DFT results

* Hf$_5$N$_4$ (space group I4/m): DFT-r2SCAN volume 12.8 Å³/atom
* Sr$_7$LaPt$_2$ (space group C2), compare: mixture: RPBE volume in RPBE 47.09 Å³ per atom, formation energy in RPBE -0.448 eV per atom
* AlV$_3$O$_6$F$_2$ (space group Pmma): r2SCAN+U shear modulus 92 GPa, Young's modulus 231 GPa
* Rb3LiF4 (space group R-3c): DFT-HSE06 calculated band gap 7.60 eV
* HfV$_4$O$_{12}$ (110) (space group Pbcn): DFT-r2SCAN (remark: perhaps lowered by a distortion) surface energy 0.41 J/m2
* CuMg$_5$O$_6$ (space group C2), temperature: 300: Boltzmann equation in PET-OMat, on a structure that the potential relaxed and DFT didn't (remark: without scattering by spins) mean lattice thermal conductivity at 300 K by the Boltzmann equation in a learned potential 10.39 W/(m K), mean lattice thermal conductivity with one isotope of each element at 300 K by the Boltzmann equation in a learned potential 10.93 W/(m K)
* Sc2CO (space group R-3m): DFT-HSE06 (remark: or more) least vertical distance from the electrons' band to the next, near its edge, in HSE06 3 eV
* K$_2$HfO$_3$ (space group Pmc2$_1$): r2SCAN0 calculated band gap 5.36 eV
* Nb$_{19}$Ge$_5$ (space group Pmmm): DFT-r2SCAN energy of formation -0.29 eV/atom
* Cu$_2$HgTiSe$_4$ (space group P$\bar{4}$2m), temperature: 600, bands: hse06, carriers: holes, doping: 19: strained cells' stresses (r2SCAN) longitudinal modulus, as AMSET was given it 56 GPa
* Cu3Hg2Ga3Ge4Te16 (space group P-4): DFT-HSE06 calculated band gap 1.20 eV
* SnBiPS (space group Pmn2$_1$): r2SCAN+rVV10 bulk modulus 30 GPa